formula & space group & theory & cell volume per atom [A^3/atom] \\
\hline
TiTaMo$_{2}$ & F-43m, #216 & HSE & 16.1 \\